Compound	Case	Method	Remark	Fermi energy, from the orthorhombic Hf₀.₅Zr₀.₅O₂ VBM, at which charge states +1 and -1 are equally stable [eV]	Transition level below conduction band of orthorhombic Hf0.5Zr0.5O2 (+1/-1) [eV]	Defect level (+1/-1) above EV of a-SiO₂ [eV]	CTL (+1/-1) depth below the a-SiO₂ CBM [eV]
H interstitial defect in the vicinity of the orthorhombic Hf₀.₅Zr₀.₅O₂(100)/a-SiO₂ interface	2.7 Å deep in the amorphous SiO₂ measured from interface #2, number of bonds: 1 to O for charge +1 e, 1 to Si and 1 to Zr for charge -1 e	HSE06	one site in one model; its depth differs with its charge; this method missed its lab check	4.52	1.05	5.04	2.44